Q: What does ωB97M-V//ωB97X-D3(BJ) give for the gas-phase ion-pair formation e⁻ + MoCl2Br → MoClBr⁺ + Cl⁻ + e⁻ (remark: not checked against measurements)?
A: The thermochemical threshold energy at 0 K is 8.94 eV.

Q: What does B2GP-PLYP-D3(BJ)//ωB97X-D3(BJ) give for the gas-phase dissociative electron attachment e⁻ + Ir(dmae)2 → Ir(dmae)⁻ + dmae (dmae: 2-dimethylaminoethoxo) (remark: not checked against measurements; a ground state's spin is unsure)?
A: The thermochemical threshold energy at 0 K is 5.45 eV.

Task: estimate the r²SCAN-D4//ωB97X-D3(BJ) result for the polar dissociation of an isolated SnH$_{3}$I molecule to SnH$_{3}$⁺ and I⁻ by electron impact (remark: not checked against measurements).
Answer: thermochemical threshold energy at 0 K 7.46 eV

Task: estimate the PBE0-D3(BJ)//ωB97X-D3(BJ) result for the gas-phase dissociative ionization e⁻ + Ga(O)Me → GaMe⁺ + O + 2 e⁻ (remark: not checked against measurements).
Answer: thermochemical threshold energy at 0 K 11.98 eV